Calculated properties

Q: What does DFT-PBEsol give for InAl4N5 [I-4]?
A: The Debye temperature Θ_D from the average sound velocity is 722.5 K.

Q: What does DFT-PBEsol give for monoclinic SrCa4S5 [C2/m]?
A: The heat of formation is -2.21 eV per atom.

Task: estimate the DFT-PBEsol result for LaCuS2 [R-3m] (remark: without LO-TO splitting).
Answer: top zone-centre optical mode 422 cm^-1

Task: estimate the HISS result for trigonal NaInSe2 [P-3m1] ((0001) in-plane biaxial strain of -1%).
Answer: theoretical energy band gap 2.38 eV

Task: estimate the WC result for LaWN3 [Pmc21].
Answer: V/N 12.9 A^3/atom

Q: What does PET-OMat-S (machine-learned potential) give for tetragonal TiVSi [P4/nmm]?
A: The V/N is 14.6 A^3/atom.

Q: What does DFT-r2SCAN give for cubic V3Cr [Fm-3m]?
A: The density of electronic states g(E) within roughly 0.2 eV on either side of the Fermi level is 1.403 states/eV per atom and the Fermi-surface average of v_F is 3.993 10⁵ m/s.

Task: estimate the DFT-r2SCAN result for monoclinic Hf2ZrTaTi8 [C2/m].
Answer: average distance from Zr to its 14 nearest neighbors 3.080 Å and average distance from Ta to its 14 nearest neighbors 3.033 Å

Task: estimate the DFT-PBEsol result for trigonal BaMgCu2Si2 [P-3m1].
Answer: bulk resistivity at room temperature 23.9 μΩ·cm

Q: What does mBEEF give for orthorhombic Bi2O2S [Pnnm] (P = 12 GPa)?
A: The V/N is 15.9 A^3/atom.

Q: What does PET-OMat-S (machine-learned potential) give for hexagonal PtZn2Ge [P63/mmc] (remark: without LO-TO splitting)?
A: The top zone-centre optical mode is 207 cm^-1.

Task: estimate the DFT (LDA) result for orthorhombic NbMoAgAl5 [Pmm2] (remark: doubtful: it includes the strain energy of another functional's geometry).
Answer: heat of formation -0.28 eV per atom

Q: What does DFT (LDA) give for orthorhombic LiMgInO3 [Imm2] (remark: doubtful: it includes the strain energy of another functional's geometry)?
A: The heat of formation is -2.34 eV per atom.

Task: estimate the PBEsol+D3(BJ) result for Al3As3Si3SeS2 [P31m].
Answer: harmonic mean of the directional hole effective masses 0.307 m₀, arithmetic mean of the Voigt and Reuss shear moduli 24.95 GPa, isotropic Young's modulus in the Voigt–Reuss–Hill (VRH) scheme 62.40 GPa, highest Γ-point phonon frequency of the simulation cell 507.3 cm^-1 and isotropic Poisson ratio (VRH) 0.250

Task: estimate the r2SCAN+D3(BJ) result for orthorhombic In4GaAsP4 [Imm2] (remark: doubtful: it includes the strain energy of another functional's geometry).
Answer: heat of formation -0.37 eV per atom

Task: estimate the DFT-r2SCAN result for hexagonal Zr2S [P63/mmc] (+1.5% [0001] uniaxial strain, lateral dimensions fixed).
Answer: mean NN distance 2.670 Å, shortest Zr–neighbor distance in the first coordination shell 2.670 Å and d_max from Zr to its first coordination shell 2.670 Å